r2SCAN run on Ta3CoB4 [Pmmm], no spin finished: crystallographic density D_x = 12.97 g/cm^3, atomisation energy per atom = 7.33 eV atom⁻¹, N(E_F) = 0.572 per eV per atom
r2SCAN run on ScCo2Sn [P4/mmm] finished: crystallographic density D_x = 7.81 g/cm^3, ΔE vs. competing phases = 28 meV per atom, atomisation energy per atom = 4.52 eV atom⁻¹, N(E_F) = 0.23 per eV per atom
r²SCAN+U+rVV10 run on MnNH·NH3 [P2_1/c] finished: crystallographic density D_x = 2.23 g/cm^3, ΔE vs. competing phases = 23 meV per atom
r²SCAN+rVV10 run on NbSe [P2_1/m] finished: crystallographic density D_x = 6.71 g/cm^3, ΔE vs. competing phases = 30 meV per atom, atomisation energy per atom = 5.62 eV atom⁻¹, N(E_F) = 0.46 per eV per atom
r²SCAN+U run on MnHf(BO3)2 [R-3] finished: crystallographic density D_x = 5.65 g/cm^3, ΔE vs. competing phases = -1 meV per atom
r2SCAN run on AlTi4N3 MAX phase finished: crystallographic density D_x = 4.81 g/cm^3, ΔE vs. competing phases = -23 meV per atom, atomisation energy per atom = 6.23 eV atom⁻¹, N(E_F) = 0.15 per eV per atom; vs experimental value: density 4.76 g/cm³
r²SCAN+rVV10 run on AgMn2AlTe4 [P-4m2] finished: crystallographic density D_x = 5.50 g/cm^3, ΔE vs. competing phases = 64 meV per atom, atomisation energy per atom = 3.40 eV atom⁻¹
r2SCAN run on MnFeSi5 [P2/m] finished: crystallographic density D_x = 4.54 g/cm^3, ΔE vs. competing phases = 71 meV per atom, atomisation energy per atom = 4.61 eV atom⁻¹, N(E_F) = 0.37 per eV per atom
r²SCAN+rVV10 run on SnSe3 [P-3m1] finished: crystallographic density D_x = 5.73 g/cm^3, ΔE vs. competing phases = 52 meV per atom, atomisation energy per atom = 3.17 eV atom⁻¹
r²SCAN+rVV10 run on RhGa3P2 [Cmc2_1] finished: crystallographic density D_x = 6.31 g/cm^3, ΔE vs. competing phases = 268 meV per atom, atomisation energy per atom = 3.99 eV atom⁻¹, N(E_F) = 0.09 per eV per atom
r2SCAN run on Sc2ZrTaN5 [P-1] finished: crystallographic density D_x = 6.38 g/cm^3, ΔE vs. competing phases = 62 meV per atom, atomisation energy per atom = 6.83 eV atom⁻¹
r²SCAN+rVV10 run on LaCr3As3 [P2_1/m] finished: crystallographic density D_x = 6.49 g/cm^3, ΔE vs. competing phases = 100 meV per atom, atomisation energy per atom = 4.18 eV atom⁻¹, N(E_F) = 0.37 per eV per atom